DFT results

SnCa2Br6 (P-31m, #162), 119Sn Mössbauer effect; r2SCAN+rVV10; Sn isomer shift relative to CaSnO3 or SnO2: 4.25 mm/s; ΔEQ(Sn): -0.19 mm/s; electric field gradient Vzz at Sn: 2.30 ×10²¹ V/m²; asymmetry parameter η of the Sn EFG tensor: 0.00